Crystal	Symmetry	Case	Theory	Remark	Result
Na2SnBr4	Cmmm	neutral Sn interstitial, 28-atom cell	r2SCANh	-	theoretical maximum bandgap in the neighbourhood of the Fermi energy 1.845 eV; theoretical highest occupied to lowest unoccupied eigenvalue gap 1.240 eV
monoclinic BaAs2P	C2/m	sulfur-for-phosphorus substitution, 1 out of 8	DFT-HSE06	-	theoretical maximum bandgap in the neighbourhood of the Fermi energy 0.486 eV; theoretical highest occupied to lowest unoccupied eigenvalue gap 0.000 eV
rhombohedral FrCrSe2	R3m	phosphorus-for-selenium substitution (site 1 of 2), 1 out of 14	DFT-HSE06	doubtful	theoretical maximum bandgap in the neighbourhood of the Fermi energy 0.808 eV
ScF3	Pm-3m	Br substituting for F, 1 in 24	DFT-PBEsol	-	theoretical maximum bandgap in the neighbourhood of the Fermi energy 4.120 eV; theoretical highest occupied to lowest unoccupied eigenvalue gap 4.120 eV